Computed values

Sr-doped polar orthorhombic HfO₂ (Pca2₁) with Sr on 3.12% of cation sites and charge-compensating vacancies on 1.56% of O sites, (001) layer under equibiaxial strain of -2%, one Hf₃₁SrO₆₃ special quasi-random cell, domain-wall-free switching through Pbcm with oxygen displaced across the cation layers | r2SCAN+rVV10 | volume per cation site (at the transition state) 32.27 Å³ | calculated band gap (at the transition state) 3.9 eV
Sc-doped polar orthorhombic Hf₀.₅Zr₀.₅O₂ (Pca2₁) with Sc on 6.25% of cation sites and charge-compensating vacancies on 1.56% of O sites, (111) thin film under +2% biaxial strain, one quasirandom Hf₁₅Zr₁₅Sc₂O₆₃ supercell | r2SCAN+rVV10 | volume per cation site 34.25 Å³ | mean polar displacement of the anions from their fluorite sites 0.249 Å | mean in-plane stress (positive if tensile) 6.3 GPa
polar orthorhombic Hf₀.₅Zr₀.₅O₂ (space group Pca2₁), (111) thin film under 0% biaxial strain, one quasirandom Hf₁₆Zr₁₆O₆₄ supercell | r2SCAN+rVV10 | volume per cation site 33.50 Å³ | mean polar displacement of the anions from their fluorite sites 0.287 Å | mean in-plane stress (positive if tensile) 0.0 GPa
polar orthorhombic (Pca21) ZrO2 with Si on 6.25% of the cation sites, with the dopants filling adjacent cation planes in turn, normal to the polar phase's b axis, stress-free, Zr30Si2O64 cell, uniform polarization reversal with oxygen crossing the cation planes, through Pbcm | r2SCAN+rVV10 | volume per cation site (at the transition state) 33.09 Å³ | calculated band gap (at the transition state) 4.0 eV
Y,Ta-codoped polar orthorhombic HfO₂ (Pca2₁) with 6.25% Y and 6.25% Ta on the cation sites, (001) thin film under +2% biaxial strain, one quasirandom Hf₂₈Y₂Ta₂O₆₄ supercell | r2SCAN+rVV10 | volume per cation site 34.27 Å³ | mean polar displacement of the anions from their fluorite sites 0.262 Å | mean in-plane stress (positive if tensile) 8.4 GPa
wurtzite GaN with Ge on 6.25% of the cation sites and compensating vacancies on 2.08% of the cation sites, stress-free, one quasi-random Ga44Ge3N48 cell | r2SCAN+rVV10 | volume per cation site 22.56 Å³ | c/a ratio 1.629 | mean internal parameter u 0.3767
wurtzite-type AlN with lanthanum on 8.33% of the cation sites, segregated to every second (0001) plane, fully relaxed Al₄₄La₄N₄₈ supercell | r2SCAN+rVV10 | volume per cation site 22.22 Å³ | c/a ratio 1.604 | mean internal parameter u 0.3812
wurtzite AlN with In on 4.17% of the cation sites and Y on 4.17% of the cation sites, stress-free, one quasi-random Al44In2Y2N48 cell | r2SCAN+rVV10 | volume per cation site 21.64 Å³ | c/a ratio 1.595 | mean internal parameter u 0.3828